DFT results

body-centered cubic strontium | DFT-PBE | bulk modulus B: 12 GPa [measured: Sr (Fm-3m): bulk modulus 12.1 GPa]